First-principles data

rev-vdW-DF2 predicts that HI adsorbed on Ru(0001) precovered with 6.9 Cl per nm² (1.02 nm² cell) has a net charge of the adsorbed species by Bader analysis of 0.22 e, an adsorption-induced work function change of -0.40 eV and a highest unscaled harmonic adsorbate frequency ω_max of 2066 1/cm. r2SCAN+rVV10 gives iPrOH adsorbed on aminated monoclinic HfO2(001), with 3.8 bridging NH2 and 3.8 bridging OH per nm² (molecular adsorption, coverage 0.95 nm⁻²) (remark: the surface is metastable, as it has a lower form) a net charge of the adsorbed species by Bader partitioning of 0.01 e and a VL shift upon adsorption of -0.60 eV. rev-vdW-DF2 predicts that cyclo[CCCCHCHCH] adsorbed on Rh(100) has a net charge of the adsorbed species by Bader analysis of -0.45 e, an adsorption-induced work function change at a coverage of one adsorbate per 1.16 nm² of -0.49 eV and a highest unscaled harmonic adsorbate frequency ω_max of 3092 1/cm. rev-vdW-DF2 gives CH3CH2OH adsorbed on the Mo(110) surface precovered with 2.7 × 10^14 CH2CHCH2/cm² (supercell area of 1.12 nm²) a net charge of the adsorbed species by Bader analysis of -0.07 e, an adsorption-induced work function change of -0.38 eV and a highest unscaled harmonic adsorbate frequency ω_max of 3307 1/cm. rev-vdW-DF2 predicts that CH2 adsorbed on the Ir(111) surface with 3.1 preadsorbed acetylacetonate ligands per nm² (1.61 nm² cell, acac: acetylacetonate) (remark: the layer rearranges into a lower form than its reference; the layer has a lower arrangement that the search missed; the search may have missed a lower arrangement of the layer) has a net charge of the adsorbed species by Bader analysis of -0.28 e, an adsorption-induced work function change of -0.07 eV and a highest unscaled harmonic adsorbate frequency ω_max of 2997 1/cm.